transition-state theory on rev-vdW-DF2//r2SCAN+rVV10 (no better than guessing on published processes) run on pristine W(110) compared with an amorphous Si3N4 surface carrying 4.3 NH2 and 4.3 NH groups per nm², initial uptake of tetrakis(dimethylamido)hafnium after the inhibitor HCOOH (100 Pa; a full layer wherever it stays), precursor at 10 Pa (remark: this method missed its lab check on sticking probabilities; first steps on ideal surfaces, not a film's selectivity; one patch of a glass that a learned potential made; the slab has a lower form; this approach missed its lab check on selectivity; uptake on Si3N4 is rough; uptake on W(110) may be too high) finished: log10 of the uptake rate ratio of W(110) to Si3N4 at 150 °C = -6.3